Computed values

* Si dangling-bond center (•Si≡N3) with its Si replaced by As near the interface between SiO2 and the underlying Si3N4, d_int = 6.8 Å (in a-Si3N4, from interface #1): r²SCAN (remark: one site in one model; a metastable level in HSE06; the same calculation in HSE06 missed its lab check) transition level above valence band of amorphous Si3N4 (0/-1) 2.40 eV, transition level above valence band of amorphous Si3N4 (-1/-2) 2.52 eV
* interstitial H near the interface of amorphous Al2O3 on amorphous Si3N4, 2.4 Å into the amorphous Si3N4 from interface 2, bonded to 1 N at charge +1, bonded to 1 Si at charge -1: TASK (remark: one site in one model; a metastable level in HSE06; not converged with the cell's size; its depth differs with its charge; the same calculation in HSE06 missed its lab check) transition level above valence band of amorphous Si3N4 (+1/0) 3.89 eV